| Crystal | Symmetry | System | Method | Remark | Result |
|---|---|---|---|---|---|
| RuAsSe | P21 | (100) surface, 11.2 Å film | DFT-r2SCAN | - | mean nearest-neighbor separation 2.401 Å; distance between the top and bottom atomic planes of the slab 9.511 Å; shortest interatomic contact 2.332 Å |
| BaV₃O₈ | P2₁/m | - | DFT-r2SCAN | - | highest spin moment of any atom 0.703 Bohr magnetons |
| Ta4MoCr | P4/mmm | (110) surface, 6.7 Å film | DFT-PBEsol | - | electronic density of states near the Fermi level (within about 0.2 eV) 1.199 states/eV per atom |
| D024 TiPd3 | P63/mmc | Mg substituting for Ti (site 2 of 2), 1 in 12 | DFT-r2SCAN | - | cell length a 5.517 Å; c-axis lattice parameter 8.969 Å; average distance from the impurity site to the 12 nearest atoms 2.792 Å; change in cell volume per atom 0.151 % |
| CaZnGe | P-62m | (10-10) surface, 17.9 Å film | DFT-HSE06 | - | WF 2.80 eV |
| Ca₂HgBr₆ | C2/m | 2D sheet, 3-layer | HSE12s+SOC | - | electron effective mass 0.48 m₀ |
| BeHg₄Te₅ | Cm | (010) facet, slab thickness = 8.9 Å | HSEsol | - | theoretical electronic band gap 1.48 eV |
| Mg2Pt6B | P4/mmm | neutral O interstitial, 36-atom cell, from the pure elements | DFT-HSE06 | doubtful: it includes the strain energy of another functional's geometry | ΔE_f 0.68 eV |